Simulation summary

## adlayer of dmpd on Ru(0001), 1.59 nm² cell, dmpd: 2,4-dimethylpentadienyl
optB88-vdW//rev-vdW-DF2 results
remark: not checked against measurements; lies above a mixture of thinner and denser layers in rev-vdW-DF2
mean formation energy per adsorbate (3.1 per nm², against CH4(g) and H2(g)): 5.45 eV